Simulation summary

At the B3LYP-D4/C-PCM with no outer waters level, [Cr(C6H5N3)(OH)(H2O)4]2+ in water (octahedral, quartet, ligand bound by 1 ring N, protonated at ring N; ligand, in any protonation state: benzotriazole) shows a highest ν_harm of 3802 cm⁻¹.
According to B3LYP-D4/C-PCM with no outer waters, [Co(C5H7O2)(H2O)4]⁺(aq) (octahedral, quartet, ligand bound by 2 carbonyl O; ligand, in any protonation state: acetylacetonate) has a highest ν_harm of 3831 cm⁻¹.
At the B3LYP-D4/C-PCM with no outer waters level, [Pd(NH3)3(OH)]⁺(aq) (square planar, singlet) shows a highest ν_harm of 3801 cm⁻¹.
At the B3LYP-D4/C-PCM with no outer waters level, [Cu(CO3)(H2O)4] in water (distorted octahedral, doublet, ligand bound by 2 O; ligand, in any protonation state: carbonate) shows a highest ν_harm of 3844 cm⁻¹.